When Y3IrPtAgIn3 (#174) is calculated with DFT-r2SCAN, the Vzz at the Pt nucleus is 39.3 ×10²¹ V/m² and the Pt-site field-gradient asymmetry parameter is 0.00.